Simulation summary

According to TASK, substitutional carbon (C_O) with additional hydrogen near the a-SiO2/a-InGaZnO4 heterointerface (a-InGaZnO4 side of interface 2, d = 2.5 Å) (remark: one site in one model; a metastable level in HSE06; the glass itself may hold the carrier; includes a wider rearrangement of the stack; an unsure charge correction; the same calculation in HSE06 missed its lab check) has a thermodynamic transition level ε(+3/+2) relative to the valence band maximum of amorphous InGaZnO4 of 1.79 eV. At the TASK level, C on O's site with added H near the interface of amorphous HfO2 on amorphous InGaZnO4 (1.0 Å into the amorphous InGaZnO4 from interface 2) (remark: one site in one model; one charge is only metastable; the glass itself may hold the carrier; the same calculation in HSE06 missed its lab check) shows a thermodynamic transition level ε(+1/0) relative to the valence band maximum of amorphous InGaZnO4 of 3.08 eV.